DFT results

r²SCAN+rVV10 gives MoB2S4 (space group P3, #143) a density ρ of 3.61 g/cc, an E_hull (compound itself excluded from the hull) of 22 meV/atom and a crystal binding energy relative to isolated atoms of 5.10 eV/atom. HSE predicts that BeSnB2O6 (space group R-3, #148) has an E_form of -2.16 eV/atom. r²SCAN+D4 predicts that V2O5 (space group Pnma) has a modulus of rigidity (G) of 34.2 GPa and an elastic modulus of 82.8 GPa. r²SCAN+rVV10 gives the (010) surface of AuSbTe (space group P-1) a WF of 4.56 eV. HSE gives In4SeS3 (space group Cc, #9) a theoretical band gap of 2.25 eV. HSE predicts that inverse spinel SnMg2O4 (space group Imma, #74) has a theoretical band gap of 4.48 eV. r²SCAN predicts that BiSn3Li8Na4 (space group Pm-3m, #221) has an optical transmission window width above the lowest-energy plasmon of 0.72 eV, a spectral width of the hyperbolic region of 0.00 eV, a CIELAB chroma C*_ab of 29, a lightness L* of 47, a CIELAB a* of -4 and a b* color value (+ yellow, − blue) of -29. r²SCAN+rVV10 gives NdPrTe2 (space group R3m, #160) an intermediate-to-maximum principal plasma frequency ratio of 1, a planar-surface α_s of 53 %, a −Re(ε)/Im(ε) at a wavelength of 800 nm of 0.95, a 800 nm reflectivity of 66 % and a polarization contrast in reflectance at 800 nm of 3 points. r²SCAN gives Sc4Ca5Li2O10 (space group R-3m, #166) a net spin moment of 0.05 μ_B/atom. r²SCAN gives Nb3TaN4 (space group P-6m2, #187) an E_form of -1.34 eV/atom. r²SCAN+rVV10 gives TlSbTe2 (space group R-3m, #166) a bulk modulus of 36 GPa. r²SCAN predicts that MoEr2O6 (space group P2/c, #13) has a modulus of rigidity (G) of 79 GPa and an elastic modulus of 205 GPa.